DFT results

orthorhombic intermetallic NbRh (space group Pmma, #51), In_Rh (site 1 of 2), 1 of 12 replaced by HSE06 => density of states within about 0.4 eV of the Fermi energy 0.657 states/eV per atom
monoclinic scandium vanadium carbide Sc₂VC₂(010) slab (space group C2/c, #15), 19.3 Å slab by PET-MAD-S 1.6 (machine-learned potential) => surface energy 2.21 J/m2
Ga5AlP5As (space group P3m1), neutral As-on-Ga antisite (site 3 of 5), 48-atom cell by CAM-B3LYP => calculated largest Eg near the Fermi energy 2.513 eV, calculated energy separation between the highest filled and lowest empty states 2.513 eV
monoclinic indium sulfide In₅S₇(110) slab (space group C2/m, #12), 7.2 Å slab by r2SCAN+SOC => electron affinity χ 4.98 eV
GaBNP, neutral N vacancy in a sheet, 32-atom cell by PBEsol+D3 (remark: doubtful) => electron affinity χ 3.91 eV
cubic zinc copper sulfide Zn₃CuS₄ (space group P-43m, #215) by HSE06 => ΔHf -0.66 eV atom⁻¹
rhombohedral intermetallic Ti₂CoAl (space group R3m, #160) by EAM (force field) (remark: doubtful: it relaxed to a cell whose proportions differ from the given one's by over 8%) => elastic tensor component C44 29.52 GPa, Poisson's ratio (Hill) 0.337, speed of sound (longitudinal, polycrystalline) 5.573 km/s, polycrystalline shear wave velocity 2.765 km/s, Debye temperature derived from elastic moduli 367.5 K
monoclinic TaSn₃S₄Se₄ (space group P2/m, #10), V_Se⁰ (next to 3 Sn), 24-atom supercell, referenced to the pure elements by rVV10 => defect formation enthalpy ΔHf 1.29 eV